near-interface Ge vacancy, SiO2 on relaxed (001) Si0.25Ge0.75, z = 2.1 Å into Si0.25Ge0.75, with z = 0 at interface 2, site surrounded by 2 Ge and 2 Si nearest neighbours by HISS (remark: one site in one model; the carrier is trapped on other atoms nearby; not converged with the cell's size; the same calculation in HSE06 missed its lab check) → (0/-1) charge transition level above the VBM of Si0.25Ge0.75 0.25 eV, (-1/-2) charge transition level above the VBM of Si0.25Ge0.75 0.80 eV